Formula  System  Functional  Remark  Result
single free-standing layer of hexagonal BN  one impact of a neutral 50 eV Ar atom, incident at 75° from the normal, on a line that passes 1.75 Å from N at the top and 1.78 Å from B at the top, slab at 0 K, depths below the host's highest atom, negative above it  r2SCAN molecular dynamics  one trajectory, not a mean  net potential-energy increase ΔE$_{p}$ after 108.9 fs 1.95 eV; net potential-energy increase ΔE$_{p}$ after 149.2 fs 1.98 eV
fluorinated (-111) surface of monoclinic HfO$_{2}$ with 18.3 fluorine atoms per square nanometer  one impact of a neutral 75 eV Ar atom, θ = 0°, impact point 0.1 Å from the topmost atom, F, trajectory 0.08 Å from F sitting 1.8 Å above the top and 0.69 Å from top-level Hf, T = 0 K, depth measured downward from the host's top atom, negative above it  r2SCAN molecular dynamics  one trajectory, not a mean  net potential-energy increase ΔE$_{p}$ after 56.8 fs 21.20 eV; net potential-energy increase ΔE$_{p}$ after 98.3 fs 30.56 eV; net potential-energy increase ΔE$_{p}$ after 139.5 fs 29.02 eV; net potential-energy increase ΔE$_{p}$ after 181.9 fs 25.89 eV; net potential-energy increase ΔE$_{p}$ after 224.3 fs 25.67 eV; net potential-energy increase ΔE$_{p}$ after 474.4 fs 18.26 eV
Si(100)-(2×1) with H-saturated dimers (1 H on each dimer Si)  one impact of a neutral 25 eV Kr atom, along the normal, straight-in line passing 1.92 Å from Si (z = −1.2 Å) and 0.14 Å from Si (z = −2.5 Å), z from the top, slab at 0 K, depth convention positive below the host's highest atom  r2SCAN molecular dynamics  one trajectory, not a mean  net potential-energy increase ΔE$_{p}$ after 1.3 fs -0.02 eV; net potential-energy increase ΔE$_{p}$ after 9.8 fs 0.04 eV; net potential-energy increase ΔE$_{p}$ after 18.4 fs 0.23 eV; net potential-energy increase ΔE$_{p}$ after 27.1 fs 0.83 eV; net potential-energy increase ΔE$_{p}$ after 35.9 fs 2.75 eV; net potential-energy increase ΔE$_{p}$ after 45.4 fs 7.22 eV
(2×1) O overlayer of 0.5 ML coverage on W(110), O in threefold hollows  recoil ejection of WO from the surface, outward-normal kick to the whole WO group incl. shared ligands, 10 W-W and 2 O-W bonds to the surface, W 1.20 Å below the highest atom, 1.13 nm² cell, 0 K, single trajectory at 10.74 eV recoil  r2SCAN molecular dynamics  -  net potential-energy increase ΔE$_{p}$ after 202.41 fs 9.42 eV; net potential-energy increase ΔE$_{p}$ after 268.41 fs 9.35 eV; net potential-energy increase ΔE$_{p}$ after 349.4 fs 9.72 eV